DFT results

We ran PBEsol at r²SCAN's lattice on a pair made of oxygen-site carbon and oxygen-site nitrogen in monoclinic HfO2 (charge +3, at a 3-fold site of O, C1 symmetry, local vibrational mode: the only one, mainly a stretch of N-C) (remark: its lab check passed, but had no case like this) and found that its harmonic vibrational frequency is 1996 cm⁻¹.